Computed values

| Crystal | Space group | Case | Functional | Remark | Compression modulus [GPa] |
|---|---|---|---|---|---|
| Ta2GaC | R-3m | - | r2SCAN | - | 196 |
| Sr2Co4CuSb3 | P-4m2 | - | SevenNet-l3i5 (machine-learned potential) | - | 75 |
| Y₂GaAl | P4/mmm | - | PBEsol | - | 70 |
| GdAu2Mg | Fm-3m | on the lattice of GdAu2Li | PET-OMat-S (machine-learned potential) | - | 83 |
| Sr₂PtAuIn₁₂ | I4/mmm | - | PBEsol | - | 54 |
| FeNi5 | P4/mmm | - | EAM (force field) | - | 218 |
| ZrGeSi2O8 | Pm | - | MACE-MPA-0 (machine-learned potential) | - | 231 |
| ZrRuFeSi | F-43m | - | optPBE-vdW | - | 202 |
| WPtSe₂Te₂ | P-3m1 | - | rVV10 | doubtful: differences from other cells or methods may come from unequal k-meshes, smearings or other settings | 43 |
| Fe3GaTl2 | P4/mmm | - | PBEsol | - | 101 |
| RbLiMgSe₂ | I-4m2 | - | SevenNet-0 (machine-learned potential) | - | 20 |
| Co3Zn | R-3m | - | PET-OMat-S (machine-learned potential) | - | 149 |
| HfMnCoSn | F-43m | on the lattice of TiMnCoSn | BEEF-vdW | - | 239 |
| MoPt3 | Pm-3m | - | HSE06 | - | 271 |
| RuSn₂ | Fm-3m | - | PET-MAD-S 1.6 (machine-learned potential) | - | 106 |
| Cu2PbSe2Te | Imm2 | - | PET-OMat-S (machine-learned potential) | - | 48 |